[hybrid DFT (HSE06)] Sc2Rh4Pt2B (I4/mmm, no. 139) (remark: doubtful: it includes the strain energy of another functional's geometry): formation energy = -1.06 eV per atom
[GAM] UNI, neutral I vacancy in a sheet, 24-atom cell, from the pure elements (remark: doubtful: it includes the strain energy of another functional's geometry): formation energy E_f = 1.69 eV
[vdW-DF2] V3Te2 (I4/mmm, no. 139), neutral vanadium vacancy (Vac_V) (9-fold site), supercell size: 25 atoms, chemical potential limit: Te-rich (remark: doubtful: it includes the strain energy of another functional's geometry): formation energy E_f = 1.03 eV
[DFT (PBEsol)] InGaNAs (R3m, no. 160): formation energy = 0.04 eV per atom
[hybrid DFT (HSE06)] Ca2Pb4Te3Se3 (Pmmm, no. 47): formation energy = -0.98 eV per atom
[HISS] monoclinic MnGeO3, (0 0 1) surface plane, 7.7 Å thick layer (remark: not the ground state): E_vac − E_CBM = 3.92 eV
[DFT (PBEsol)] YPdNiIn, (110)-cut slab, ca. 9 Å thick: work function Φ = 3.47 eV
[v2-sregTM] TaNb2Mo3 (P4/mmm, no. 123), (1 0 1) surface plane, 12.1 Å thick layer: work function Φ = 3.82 eV
[DFT-LDA] ZrSn3S7Te (P3m1, no. 156), neutral Te on the Sn site (Te_Sn) (site 3 of 3), 36-atom cell, chemical potentials of the pure elements (remark: doubtful: it includes the strain energy of another functional's geometry): formation energy E_f = 1.46 eV
[hybrid DFT (HSE06)] Al2CS (P-4m2, no. 115), In-for-Al substitution (In_Al), 1 of 16 replaced: calculated width of the largest electronic gap close to EF = 1.222 eV, calculated E_gap (HOMO-LUMO) = 1.222 eV
[rVV10] Sc3RuPt2, (10-10)-cut slab, film thickness ~12 Å, {211}-oriented with respect to the parent cubic axes, Cu in place of the outermost Pt (remark: doubtful): electronic DOS in a window of about ±0.2 eV centered on the Fermi energy = 0.552 states/eV per atom
[DFT (r2SCAN)] Nb4ZnSnC2 (P-6m2, no. 187), Cd-for-Zn substitution (Cd_Zn), 1 of 4 replaced: electronic DOS in a window of about ±0.4 eV centered on the Fermi energy = 0.472 states/eV per atom
[r²SCAN+rVV10] epsilon-MoO3, P-for-Mo substitution (P_Mo), P doping level: 6.25%: net spin magnetic moment per cell = 1 μB, largest local magnetic moment (spin contribution) = 0.600 μB
[EAM (force field)] PtNi2Cu3 (P3m1, no. 156), (11-20) surface plane, 7.8 Å thick layer: surface energy per unit area = 2.05 J m-2
[DFT (PBEsol)] NbWMo6 (P4/mmm, no. 123): electronic DOS in a window of about ±0.4 eV centered on the Fermi energy = 0.518 states/eV per atom
[hybrid DFT (HSE06)] CaYPt4In2 (P-6m2), neutral In-on-Y antisite, 32-atom cell, from the pure elements (remark: doubtful: it includes the strain energy of another functional's geometry): formation energy E_f = 2.36 eV
[DFT (r2SCAN)] Ta2NbO6 (P42/mnm, no. 136), (1 0 1) surface plane, 8.6 Å thick layer: average nearest-neighbor distance = 1.928 Å, height difference between the highest and lowest nuclei in the film = 7.664 Å, minimum atomic pair distance r_min = 1.858 Å
[MACE-MPA-0 (machine-learned potential)] MgYPdAg (F-43m): volume per atom = 20.5 Å³/atom
[DFT (r2SCAN)] Ni2Nb4S8Te3Se (P1, no. 1) (remark: doubtful: it includes the strain energy of another functional's geometry): formation energy = -0.83 eV per atom
[DFT (r2SCAN)] SrLaPt2P2 (P63/mmc, no. 194), neutral interstitial O atom (O_i), calculated in a cell of 36 atoms: max. displacement of host atoms = 0.183 Å
[DFT-LDA] V4W3Mn (P4/mmm, no. 123), (1 1 0) surface plane, 6.4 Å thick layer: electronic DOS in a window of about ±0.2 eV centered on the Fermi energy = 1.199 states/eV per atom
[hybrid DFT (HSE06)] Pd7SnP2 (Fmmm, no. 69): calculated Eg = 0.00 eV
[hybrid DFT (HSE06)] Fe4Rh4Ni5 (P-1, no. 2), neutral Fe vacancy (V_Fe), calculated in a cell of 26 atoms: electronic DOS in a window of about ±0.4 eV centered on the Fermi energy = 0.352 states/eV per atom, near-EF spin polarization = -35.05 %, net spin magnetic moment per cell = 38.72 μB, largest local magnetic moment (spin contribution) = 3.499 μB
[hybrid DFT (HSE06)] ZrCu9In2 (R-3m, no. 166), neutral In vacancy (V_In), calculated in a cell of 36 atoms: electronic DOS in a window of about ±0.4 eV centered on the Fermi energy = 0.349 states/eV per atom